| Compound | Space group | Theory | Result |
|---|---|---|---|
| rhombohedral Sc₃Fe₇Ga₂ | #166 | r2SCAN+SOC | magnetocrystalline anisotropy coefficient -0.080 MJ/m³; magnetocrystalline energy -0.013 meV per magnetic atom |
| La2Co2Ga | Immm | r2SCAN+SOC | magnetocrystalline anisotropy coefficient 0.36 MJ/m³; magnetocrystalline energy 0.12 meV per magnetic atom |
| NaSrCrH6 | F-43m | r2SCAN+SOC | magnetocrystalline anisotropy coefficient -0.016 MJ/m³; magnetocrystalline energy -0.011 meV per magnetic atom |
| monoclinic MgV₂I₆ | #12 | r2SCAN+SOC | magnetocrystalline anisotropy coefficient 0.0035 MJ/m³; magnetocrystalline energy 0.0033 meV per magnetic atom |
| MnFe3P2 | Pmc21 | r2SCAN+SOC | magnetocrystalline anisotropy coefficient 0.066 MJ/m³; magnetocrystalline energy 0.0070 meV per magnetic atom |
| tetragonal Ni₁₂CuSn₃ | #123 | r2SCAN+SOC | magnetocrystalline anisotropy coefficient 0.054 MJ/m³; magnetocrystalline energy 0.013 meV per magnetic atom |
| rhombohedral YZr₂Fe₉ | #166 | r2SCAN+SOC | magnetocrystalline anisotropy coefficient -0.73 MJ/m³; magnetocrystalline energy -0.089 meV per magnetic atom |
| tetragonal LaCo₂SbAs | #129 | r2SCAN+SOC | magnetocrystalline anisotropy coefficient 0.30 MJ/m³; magnetocrystalline energy 0.17 meV per magnetic atom |
| Ti4Mn3Au | P4/mmm | r2SCAN+SOC | magnetocrystalline anisotropy coefficient 0.19 MJ/m³; magnetocrystalline energy 0.045 meV per magnetic atom |
| orthorhombic WCrNiIr | #47 | r2SCAN+SOC | magnetocrystalline anisotropy coefficient 2.47 MJ/m³; magnetocrystalline energy 0.81 meV per magnetic atom; anisotropy field 28 T; hardness parameter κ 7.97; theoretical (BH)_max 10 kJ/m³ |
| rhombohedral NaGdTe₂ | #166 | r2SCAN+SOC | magnetocrystalline anisotropy coefficient 0.19 MJ/m³; magnetocrystalline energy 0.15 meV per magnetic atom |
| orthorhombic CuMnNbS₄ | #74 | r2SCAN+SOC | magnetocrystalline anisotropy coefficient 0.024 MJ/m³; magnetocrystalline energy 0.019 meV per magnetic atom |
| rhombohedral V₃Co₃Ga₂ | #160 | r2SCAN+SOC | magnetocrystalline anisotropy coefficient -0.16 MJ/m³; magnetocrystalline energy -0.019 meV per magnetic atom |
| hexagonal RaMn(CO₃)F₂ | #176 | r2SCAN+SOC | magnetocrystalline anisotropy coefficient 0.059 MJ/m³; magnetocrystalline energy 0.040 meV per magnetic atom |
| hexagonal MnBe₂ | #194 | r2SCAN+SOC | magnetocrystalline anisotropy coefficient 0.20 MJ/m³; magnetocrystalline energy 0.034 meV per magnetic atom |
| hexagonal ScCoGa | #189 | r2SCAN+SOC | magnetocrystalline anisotropy coefficient 0.40 MJ/m³; magnetocrystalline energy 0.11 meV per magnetic atom |
| Fe3Co | Cmmm | r2SCAN+SOC | magnetocrystalline anisotropy coefficient 0.18 MJ/m³; magnetocrystalline energy 0.013 meV per magnetic atom; anisotropy field 0.18 T; hardness parameter κ 0.19; theoretical (BH)_max 340 kJ/m³ |
| rhombohedral TiTa₃Fe₈ | #160 | r2SCAN+SOC | magnetocrystalline anisotropy coefficient -4.12 MJ/m³; magnetocrystalline energy -0.52 meV per magnetic atom |
| hexagonal LaCo₆Si₄ | #187 | r2SCAN+SOC | magnetocrystalline anisotropy coefficient 0.043 MJ/m³; magnetocrystalline energy 0.013 meV per magnetic atom |
| monoclinic Cr₂Rh₈Pt | #12 | r2SCAN+SOC | magnetocrystalline anisotropy coefficient 0.58 MJ/m³; magnetocrystalline energy 0.27 meV per magnetic atom |
| rhombohedral Cu₃Mn₃S₈ | #166 | r2SCAN+SOC | magnetocrystalline anisotropy coefficient -0.053 MJ/m³; magnetocrystalline energy -0.026 meV per magnetic atom |
| tetragonal Fe₂AlSi | #123 | r2SCAN+SOC | magnetocrystalline anisotropy coefficient -0.013 MJ/m³; magnetocrystalline energy -0.0017 meV per magnetic atom |
| orthorhombic NbFeB₂ | #62 | r2SCAN+SOC | magnetocrystalline anisotropy coefficient 0.68 MJ/m³; magnetocrystalline energy 0.17 meV per magnetic atom |
| orthorhombic VCo₅Pt₆ | #71 | r2SCAN+SOC | magnetocrystalline anisotropy coefficient 2.64 MJ/m³; magnetocrystalline energy 0.45 meV per magnetic atom; anisotropy field 9.2 T; hardness parameter κ 2.52; theoretical (BH)_max 104 kJ/m³ |
| monoclinic MnPd₆Cu₂ | #12 | r2SCAN+SOC | magnetocrystalline anisotropy coefficient 0.52 MJ/m³; magnetocrystalline energy 0.42 meV per magnetic atom; anisotropy field 2.7 T; hardness parameter κ 1.69; theoretical (BH)_max 45 kJ/m³ |
| orthorhombic Sc₂Co₃ | #71 | r2SCAN+SOC | magnetocrystalline anisotropy coefficient 0.18 MJ/m³; magnetocrystalline energy 0.029 meV per magnetic atom |
| tetragonal Sr₃Fe₂O₅Cl₂ | #139 | r2SCAN+SOC | magnetocrystalline anisotropy coefficient -0.26 MJ/m³; magnetocrystalline energy -0.15 meV per magnetic atom |
| Zr2VPt | P4/mmm | r2SCAN+SOC | magnetocrystalline anisotropy coefficient -1.18 MJ/m³; magnetocrystalline energy -0.55 meV per magnetic atom |
| tetragonal Mn₂Pt₉Ga | #123 | r2SCAN+SOC | magnetocrystalline anisotropy coefficient 0.98 MJ/m³; magnetocrystalline energy 0.55 meV per magnetic atom; anisotropy field 4.1 T; hardness parameter κ 1.85; theoretical (BH)_max 71 kJ/m³ |
| orthorhombic Co₂Ni₃Ir | #65 | r2SCAN+SOC | magnetocrystalline anisotropy coefficient 2.79 MJ/m³; magnetocrystalline energy 0.24 meV per magnetic atom; anisotropy field 5.8 T; hardness parameter κ 1.55; theoretical (BH)_max 290 kJ/m³ |
| tetragonal Ni₁₂ZnGe₃ | #123 | r2SCAN+SOC | magnetocrystalline anisotropy coefficient -0.098 MJ/m³; magnetocrystalline energy -0.022 meV per magnetic atom |
| tetragonal CoNi₄Ga₅ | #123 | r2SCAN+SOC | magnetocrystalline anisotropy coefficient -0.024 MJ/m³; magnetocrystalline energy -0.018 meV per magnetic atom |